Calculated properties

We ran r2SCAN meta-GGA on tetragonal V5MoSb2 (space group P-4m2, tetragonal) and found that its real part of the dielectric function at 633 nm is -0.90 and its imaginary permittivity ε″ at 633 nm is 37.
When tetragonal Ba2Ag3In4Sn (space group P-4m2, tetragonal) is calculated with r2SCAN meta-GGA, the real part of the dielectric function at 633 nm is -5.4 and the imaginary permittivity ε″ at 633 nm is 16.
When antiperovskite Yb3SnO (space group Pm-3m) is calculated with r2SCAN meta-GGA, the real part of the dielectric function at 633 nm is 5.3 and the imaginary permittivity ε″ at 633 nm is 11.
When Cu12Ga3Al (space group P4/mmm) is calculated with r2SCAN meta-GGA, the real part of the dielectric function at 633 nm is -9.4 and the imaginary permittivity ε″ at 633 nm is 9.0.